Simulation summary

Ga3BN4 [P-43m] was studied in MACE-MPA-0+D3(BJ) (machine-learned potential), where its energy of mixing from GaN and BN in the F-43m structure equals 175.2 meV/atom. Within DFT-PBEsol, GaBN₂ [P-4m2, no. 115] (remark: doubtful: the cell and its end members may not have kept one structure) is found to have an energy of mixing from GaN and BN in the F-43m structure of 330.5 meV/atom.